First-principles data

r2SCAN predicts that a (-111)-oriented surface of triclinic Ni7PdSi8 (P-1, #2) has a r2SCAN-calculated hydrogen adsorption energy ΔE_H of -0.632 eV, a CO adsorption energy using the regularized-restored SCAN (r²SCAN) functional of -1.47 eV and a r2SCAN adsorption energy of H relative to that of CO of 0.84 eV.
r2SCAN gives a (110)-oriented surface of Heusler Pd2MnSn a r2SCAN-calculated hydrogen adsorption energy ΔE_H of -0.37 eV, a CO adsorption energy using the regularized-restored SCAN (r²SCAN) functional of -0.931 eV and a r2SCAN adsorption energy of H relative to that of CO of 0.56 eV.
r2SCAN predicts that ZrTa2C2 (Immm) has a r2SCAN-calculated hydrogen adsorption energy ΔE_H of -0.985 eV.
r2SCAN gives a (01-17)-oriented surface of trigonal Ta3C2 (P-3m1, #164) a r2SCAN-calculated hydrogen adsorption energy ΔE_H of -1.321 eV.
r2SCAN predicts that A15 Nb3Sb has a r2SCAN-calculated hydrogen adsorption energy ΔE_H of -1.15 eV.
r2SCAN predicts that a (110)-oriented surface of tetragonal Hg2SeS (P-4m2, #115) has a r2SCAN-calculated hydrogen adsorption energy ΔE_H of 0.98 eV.
r2SCAN gives the (001) surface of BaFe2Si2 (I4/mmm) a r2SCAN-calculated hydrogen adsorption energy ΔE_H of -0.41 eV, a r2SCAN-calculated nitrogen adsorption energy ΔE_N of -0.49 eV and an E_ads(H) − E_ads(N) (r2SCAN) of 0.08 eV.
r2SCAN predicts that a (110)-oriented surface of B2 TiCo has a r2SCAN-calculated hydrogen adsorption energy ΔE_H of -0.93 eV, a r2SCAN-calculated oxygen adsorption energy ΔE_O of -2.70 eV and an E_ads(H) − E_ads(O) (r2SCAN) of 1.78 eV.
r2SCAN gives a (100)-oriented surface of rock salt TiN a r2SCAN-calculated hydrogen adsorption energy ΔE_H of 0.255 eV.
r2SCAN predicts that hexagonal Ti2Cr3Si (P63/mmc, #194) has a r2SCAN-calculated hydrogen adsorption energy ΔE_H of -1.29 eV, an OH adsorption energy using the regularized-restored SCAN (r²SCAN) functional of -2.763 eV and a r2SCAN adsorption energy of H relative to that of OH of 1.48 eV.
r2SCAN predicts that HfCuSiAs (P4/nmm) has a r2SCAN-calculated hydrogen adsorption energy ΔE_H of -0.72 eV.
r2SCAN predicts that a (103)-oriented surface of tetragonal BaCu2As2 (I4/mmm, #139) has a r2SCAN-calculated hydrogen adsorption energy ΔE_H of 0.06 eV, a r2SCAN-calculated chlorine adsorption energy ΔE_Cl of -1.44 eV and an E_ads(H) − E_ads(Cl) (r2SCAN) of 1.50 eV.